First-principles data

## chalcopyrite-type zinc tin antimonide, +1.5% biaxial strain in the (110) plane, other dimensions held
GGA-PBEsol results
total energy per atom referenced to zero strain: 4.678 meV/atom
mean in-plane stress (negative in compression): 1.576 GPa

## orthorhombic CaYC₄ in Cmmm, +3% uniaxial strain along [001], other dimensions held
r²SCAN results
electronic DOS in a window of about ±0.2 eV centered on the Fermi energy: 0.150 states/eV per atom
total energy per atom referenced to zero strain: 6.290 meV/atom
uniaxial normal stress (compression negative): 4.276 GPa